First-principles data

Formula, Case, Method, Remark, A_iso(¹¹⁵In) [MHz], ¹¹⁵In hyperfine coupling tensor principal component (smallest in magnitude) [MHz], Intermediate-magnitude principal value of the ¹¹⁵In hyperfine tensor [MHz], Principal hyperfine parameter Aii of ¹¹⁵In (largest in magnitude) [MHz]
amorphous InGaZnO₄ cooled from the melt at 3 K/ps, "In atom (neighbours O at 2.14, 2.18, 2.19, 2.23, 2.24 and 2.35 Å; nearest metal Ga at 2.96 Å; 4.55 Å from the defect) at interstitial H (charge 0; as H on metal; nearest metals Zn at 1.8 Å, Zn at 1.9 Å, In at 2.5 Å, Ga at 2.8 Å and Zn at 3.4 Å)", r2SCAN, a learned potential made the glass; the structure isn't a minimum in HSE06; this method's Ga and In couplings were 30 to 70% too small in two measured radicals; the isotropic part lacks core polarization; this form is never the stable one in HSE06, -33.9, -31.8, -34.6, -35.3